DFT results

Compound & Space group & System & experimental value & Theory & Remark & Result \\
\hline
monoclinic InSe & - & atomically thin sheet, 1L & - & PBE+D3(BJ) & - & ionization energy 5.4 eV \\
white tin (Sn) & - & (100) face, 14.8 Å thick film & work function = 4.4 eV ((100) face) & LDA & - & work function 4.5 eV \\
In2PSb & P3m1 & - & - & MACE-MPA-0 (machine-learned potential) & - & formation energy -0.1 eV/atom \\
rhombohedral BaCaF$_4$ & R$\bar{3}$m & (11$\bar{2}$0) face, 8.3 Å thick film & - & PET-MAD-S 1.6+D3(BJ) (machine-learned potential) & - & surface energy 0.5 J/m2 \\
fcc Ru & - & (111) face, 13.2 Å thick film & - & PBEsol & - & density of states within about 0.2 eV of the Fermi level 1.327 states/eV per atom \\
monoclinic Ni$_3$In$_2$Bi$_2$ & C2/m & (001) face, 10.2 Å thick film & - & LDA & - & surface energy 1.0 J/m2 \\
tetragonal ZrCoNiSi$_2$ & I$\bar{4}$m2 & (100) face, 3.7 Å thick film & - & LDA & doubtful: it includes the strain energy of another functional's geometry & surface energy 2.6 J/m2 \\
rhombohedral Mg$_2$Zn$_3$S$_5$ & R3m & antimony incorporated on the magnesium sublattice (site 2 of 2), substitution level 1/8 & - & PW91 & - & calculated widest gap near the Fermi level 1.371 eV; calculated gap between filled and empty levels 0.000 eV \\
dhcp Al & P6$_3$/mmc & neutral aluminum self-interstitial, vs. pure elements, 36 atoms/cell & - & PET-OMat-S (machine-learned potential) & - & formation energy 3.0 eV \\
full-Heusler Co$_2$ZrGa & Fm$\bar{3}$m & lead incorporated on the gallium sublattice, substitution level 1/8 & - & r²SCAN & - & density of states within about 0.4 eV of the Fermi level 0.471 states/eV per atom; spin polarisation near the Fermi level 37.13 %; net spin moment of the cell 9.162 μB; largest spin moment on one atom 0.926 μB \\
orthorhombic Ir$_2$Co$_3$ & Immm & - & - & BLYP & - & net magnetic moment 0.9 μB/atom \\
RuMo & R-3m & (11-20) surface, 9.7 Å film & - & PBE & - & work function 4.2 eV \\